Calculated properties

With DFT-HSE06, we obtain for F_O in low-density a-InGaZnO4 (4.75 g/cm³) (O site, original bond lengths 1.86 Å (Ga) and 1.96, 2.00, 2.07 Å (Zn)) (remark: a learned potential made the glass; not checked against measurements; one site in one model) a transition level below conduction band (+1/-1) of -0.41 eV.